| formula | space group | case | functional | average DOS within approximately ±0.4 eV of the Fermi level [states/eV per atom] |
|---|---|---|---|---|
| tetragonal MoCoNi2Si5 | #119 | neutral Ni-on-Co antisite (NiCo), 45-atom supercell | HSE03 | 0.318 |